Mg2Pt3Ga2 (space group No. 166), substitutional In on the Ga site (InGa), 1/14 substitution
functional: r2SCAN+D3(BJ)
average DOS within approximately ±0.4 eV of the Fermi level: 0.223 states/eV per atom

Sc6Zr2O (space group No. 12)
functional: PBEsol
remark: without LO-TO splitting
top zone-centre optical mode: 456 cm⁻¹

Ca3NTe (space group No. 166), substitutional Br on the Te site (BrTe), 1/7 substitution
functional: r2SCAN
remark: doubtful: the result may have an error that comes from the set-up or the analysis
mean dopant–neighbour distance over the 12 closest atoms: 3.393 angstrom

TaSn2 (space group No. 70), (010)-oriented surface, 4.9 Å thick
functional: HSE06
E_vac − EF: 4.20 eV